DFT results

1. Ti2NbAl9 (I4/mmm), Sc substituting for Ti, 1 in 8: DFT (PBEsol) (remark: doubtful: it relaxed to a cell whose proportions differ from the given one's by over 8%) density of states within about 0.4 eV of the Fermi level 0.374 states/eV per atom
2. VRh$_7$ (Fm-3m), neutral missing Rh atom (Va$_{Rh}$) (next to 10 Rh and 2 V), 32-atom simulation cell: rVV10 density of states within about 0.4 eV of the Fermi level 1.163 states/eV per atom